Cu<sub>2</sub>NS<sub>4</sub> [C2/m, #12], compare: mixture / BEEF-vdW (remark: relaxed again to a volume 9% larger than its try's) / BEEF-vdW formation energy -0.034 eV/atom / standard deviation σ<sub>BEEF</sub> of the formation energy E<sub>f</sub> 0.081 eV/atom / ensemble error estimate for the energy with respect to the mixture of competing phases 9 meV per atom / fraction of ensemble samples in which its formation from the competing phases is energetically favourable 0.00 %
Co8Pt16BP3 [P4mm] / r2SCAN meta-GGA (remark: the magnetic order is undecided) / largest local moment 2.31 Bohr magnetons / magnetisation μ<sub>0M</sub> 0.00 T / magnitude of the spin polarisation of the Fermi-level density of states 0.00 % / energy gain of the FM state over the most stable alternative spin configuration -3 meV per magnetic atom
Pa<sub>4</sub>SeS(0 0 1) surface [P4/nmm, #129] / r²SCAN+D4 / vacuum work function 3.92 eV
IrTa<sub>7</sub>Nb<sub>7</sub>ReO<sub>40</sub> [Cm, #8] / r²SCANh / average volume per atom 17.7 Å³ per atom
MoN<sub>2</sub> [P6<sub>3</sub>/mmc, #194], NSP calculation / r²SCAN+rVV10 / average volume per atom 10.2 Å³ per atom
VNiPt2 [Pmmn], (101) surface, no spin / r2SCAN meta-GGA / surface energy per unit area 2.35 J/m^2
CoSn<sub>2</sub>(3 2 1) surface [I4/mcm, #140] / r2SCAN meta-GGA / surface energy per unit area 0.81 J/m^2
EuMg7Ga8Al8O32 [C2] / r2SCAN meta-GGA (remark: the magnetic order is undecided) / net spin moment 0.12 μB/atom
RbBaZrNbO<sub>6</sub> [F-43m, #216] / DFT-LDA / ρ 6.17 g/cc / energy relative to the most stable decomposition products -1 meV per atom
Ba<sub>2</sub>CdMnO<sub>4</sub>(10-11) surface [P3<sub>1</sub>21, #152], alt. termination / r²SCAN+U / surface energy per unit area 0.77 J/m^2
Cs<sub>4</sub>Ni<sub>2</sub>Te<sub>5</sub>S [P1, #1] / r²SCAN+rVV10 / shear modulus 8 GPa / modulus of elasticity in tension 21 GPa
Li2Pt3Cu2 [Ibam], (130) surface / r2SCAN meta-GGA / surface energy per unit area 1.20 J/m^2
LaPrNi<sub>8</sub>Ru<sub>2</sub> [C222, #21] / r2SCAN meta-GGA / shear modulus 57 GPa / modulus of elasticity in tension 151 GPa
Y6Mg3O2N2Se6F2 [P-1] / r²SCAN+rVV10 / average volume per atom 18.7 Å³ per atom
Na<sub>2</sub>CuBeAl<sub>3</sub>Si<sub>2</sub> [Imm2, #44] / r2SCAN meta-GGA / ρ 2.62 g/cc / energy relative to the most stable decomposition products 78 meV per atom / cohesive energy 3.41 eV/atom / DOS at E<sub>F</sub> 0.16 per eV per atom
NaPd<sub>6</sub>Ag [P6<sub>3</sub>/mmc, #194] / r2SCAN meta-GGA (remark: the magnetic order is undecided) / net spin moment 0.14 μB/atom
CuAl2PN4 [I-42m], (103) surface / r²SCAN+rVV10 / surface energy per unit area 2.67 J/m^2
LiCdAlP2 [I212121] / HSE06 hybrid DFT / computed E<sub>g</sub> (direct) 2.10 eV
TiNi2Pt [Cmcm] / r2SCAN meta-GGA / ρ 11.81 g/cc / energy relative to the most stable decomposition products -31 meV per atom / cohesive energy 5.60 eV/atom / DOS at E<sub>F</sub> 0.15 per eV per atom
NiAgAl<sub>2</sub> [Fm-3m, #225] / r2SCAN meta-GGA / ρ 6.62 g/cc / cohesive energy 3.93 eV/atom / DOS at E<sub>F</sub> 0.227 per eV per atom
CaY<sub>3</sub>ZnGaSe<sub>8</sub>(1 1 1) surface [Pmn2<sub>1</sub>, #31] / r²SCAN+rVV10 / surface energy per unit area 0.65 J/m^2
BiTh<sub>2</sub>O<sub>2</sub>(1 0 3) surface [I4/mmm, #139] / r2SCAN meta-GGA / surface energy per unit area 0.92 J/m^2
Cs<sub>12</sub>Ag<sub>5</sub>BiAuTa<sub>5</sub>Te<sub>22</sub>Se<sub>2</sub> [C2, #5] / r²SCAN+rVV10 / shear modulus 5 GPa / modulus of elasticity in tension 14 GPa
wurtzite-derived Zn<sub>2</sub>PN<sub>3</sub> / the study of doping limits (r²SCAN, against HSE06's band edges) / n-type doping limit below the CBM 0.74 eV / Fermi-level limit for hole doping, measured upward from the top of the valence band 0.47 eV / lower of the two doping limits, each measured into the gap from its band edge 0.47 eV